{"formula": "Ti2PbBaO6", "sg": "P4mm, no. 99", "xc": "MACE-MPA-0 (machine-learned potential)", "ΔH_mix relative to PbTiO3 (P4mm) and BaTiO3 (P4mm) [meV atom⁻¹]": 5.730}